Simulation summary

According to sX-LDA, AgTlI2 (I4/mcm) has a calculated smallest direct gap of 1.933 eV.
According to DFT (r2SCAN), YIr4Ga6 (I-42m) has a calculated band gap of 0.00 eV.
At the HSEsol level, the YbRu2Ge2 (100) surface (I4/mmm) (10.5 Å film) shows a calculated band gap of 0.00 eV.
At the hybrid DFT (HSE06) level, the (010) surface of CsHgBrI2 (P21/m) (10.1 Å film) shows an electron affinity of 3.39 eV.
At the vdW-DF3-opt2 level, Hf3Ta4C7 (P1) shows a density of states within about 0.4 eV of the Fermi level of 0.265 states/eV per atom.
According to hybrid DFT (HSE06), the Ba2TaO4 (001) surface (I4/mmm) (13.3 Å film) has a calculated band gap of 0.00 eV.
At the vdW-DF-C09 level, the (001) surface of ScPdP (Pnma) (11.2 Å film) (remark: doubtful: it includes the strain energy of another functional's geometry) shows a surface energy of 2.23 J/m2.
According to HSEsol, RhSb (Pnma) has a density of states within about 0.2 eV of the Fermi level of 0.299 states/eV per atom.
At the GAM level, In5Al2P4Sb3 (Cm) shows a calculated gap between filled and empty levels of 0.000 eV.
At the DFT (PBEsol) level, Co substituting for Pd (Co_Pd) in PtPd3In4 (R3) (1 in 12) (remark: doubtful) shows a density of states within about 0.4 eV of the Fermi level of 0.368 states/eV per atom.
At the DFT (PBEsol) level, neutral Pt on the Al site (Pt_Al) (site 1 of 5) in Pt3Cu2Al10 (C2/m) (45-atom cell) shows a density of states within about 0.4 eV of the Fermi level of 0.371 states/eV per atom.
At the PET-MAD-S 1.6 (machine-learned potential) level, Mg substituting for In (Mg_In) in Ca2Zn4InGa3 (P-4m2) (1 in 4) shows a substitution energy of 0.10 eV.
According to MACE-MPA-0 (machine-learned potential), BaAuSn (P6_3/mmc) has a lowest optical phonon at the zone centre (negative if imaginary) of 34.26 cm⁻¹.
At the hybrid DFT (HSE06) level, CaGa2As2O7 (R32) (remark: doubtful) shows a hole mass (harmonic mean over directions) of 1.950 m_e.
At the r2SCAN+rVV10 level, Mo substituting for Si (Mo_Si) in L12 trinickel silicide (1 in 8) shows a density of states within about 0.4 eV of the Fermi level of 0.576 states/eV per atom.
According to hybrid DFT (HSE06), S substituting for O (S_O) (next to 2 Sc and 1 W) in Sc2WBiO8 (Cmmm) (1 in 16) has a density of states within about 0.4 eV of the Fermi level of 0.192 states/eV per atom.